orthorhombic OsB2 (space group Pmmn) (+1.2% biaxial strain in the (010) plane) was studied in PBEsol, where its maximum first-shell bond length around osmium equals 2.310 angstrom and its strain component in the direction normal to (010) equals -0.790 %.